* As2BrGa2H (space group R3m): r²SCAN+rVV10 computed Kane energy EP of the lowest direct interband transition 5.53 eV
* CaGd2BeAl2Si2O12 (space group I41/acd): r2SCAN meta-GGA shear modulus 107 GPa, Young's modulus (Y) 268 GPa